{"compound": "AlAs", "system": "film with its surfaces parallel to the (110) planes, thickness ≈ 8 Å, P substituted for the outermost As", "method": "PBEsol", "mean distance to the nearest neighbour [Å]": 2.372, "height between the outermost atoms [Å]": 6.211, "distance from a replaced site to the nearest atom of the rest of the film [Å]": 2.352}
{"compound": "In2TeSe", "space_group": "R3m", "system": "sheet, 1 layer", "method": "PBE+D3(BJ)", "mean distance to the nearest neighbour [Å]": 2.747, "height between the outermost atoms [Å]": 5.484, "lattice constant a [Å]": 4.157}
{"compound": "SnSiC2", "space_group": "I-42d", "system": "(110) surface, 5.0 Å film", "method": "PBE", "mean distance to the nearest neighbour [Å]": 1.857, "distance between the film's outermost nuclei [Å]": 3.952, "shortest distance between two atoms [Å]": 1.580}
{"compound": "monoclinic Ti5VC6(010) surface", "space_group": "C2/m", "system": "slab thickness = 13.6 Å", "method": "PBEsol", "mean distance to the nearest neighbour [Å]": 2.075, "distance between the film's outermost nuclei [Å]": 11.97, "shortest distance between two atoms [Å]": 2.007}
{"compound": "rhombohedral MgSiTe3", "space_group": "R3m", "system": "ultrathin sheet, 1 monolayer", "method": "rVV10", "mean distance to the nearest neighbour [Å]": 2.820, "height between the outermost atoms [Å]": 7.085, "lattice constant a [Å]": 3.965}
{"compound": "monoclinic HfSnS2Se2", "space_group": "P2/m", "system": "ultrathin sheet, 2-layer stack", "method": "PBE+D3(BJ)", "mean distance to the nearest neighbour [Å]": 2.608, "height between the outermost atoms [Å]": 9.219, "mean spacing of the layers [Å]": 5.978}
{"compound": "tetragonal SiS2", "space_group": "I-42d", "system": "(110) surface, 7.6 Å film", "method": "PBE", "mean distance to the nearest neighbour [Å]": 2.084, "distance between the film's outermost nuclei [Å]": 7.874, "shortest distance between two atoms [Å]": 1.955}
{"compound": "trigonal PtCuAl3(11-20) surface", "space_group": "P3m1", "system": "slab thickness = 8.4 Å", "method": "PBEsol", "mean distance to the nearest neighbour [Å]": 2.481, "distance between the film's outermost nuclei [Å]": 6.476, "shortest distance between two atoms [Å]": 2.446}
{"compound": "trigonal HgZnTe2(11-20) surface", "space_group": "P3m1", "system": "slab thickness = 9.0 Å", "method": "PBE", "mean distance to the nearest neighbour [Å]": 2.684, "distance between the film's outermost nuclei [Å]": 7.506, "shortest distance between two atoms [Å]": 2.610}
{"compound": "orthorhombic Co3Pd(110) surface", "space_group": "Pmmm", "system": "slab thickness = 4.1 Å", "method": "PBEsol", "mean distance to the nearest neighbour [Å]": 2.393, "distance between the film's outermost nuclei [Å]": 2.252, "shortest distance between two atoms [Å]": 2.336}
{"compound": "trigonal GaBSb2(11-20) surface", "space_group": "P3m1", "system": "slab thickness = 7.9 Å", "method": "PBEsol", "mean distance to the nearest neighbour [Å]": 2.346, "distance between the film's outermost nuclei [Å]": 7.077, "shortest distance between two atoms [Å]": 2.224}
{"compound": "Zr2CSi", "space_group": "Pmc21", "system": "(010) surface, 10.1 Å film", "method": "PBEsol", "mean distance to the nearest neighbour [Å]": 2.329, "distance between the film's outermost nuclei [Å]": 8.843, "shortest distance between two atoms [Å]": 2.151}